Simulation summary

PBE+U run on Cs4MnCo3F12 (C2/m) finished: magnetic moment = 0.20 μB/atom